Simulation summary

tetragonal AgInSiTe₄ (space group I-4, #82) by r2SCAN+rVV10 → bulk modulus 29 GPa
monoclinic lithium niobium oxide LiNb₁₀O₁₈ (space group P2₁/c, #14) by r2SCAN → bulk modulus 171 GPa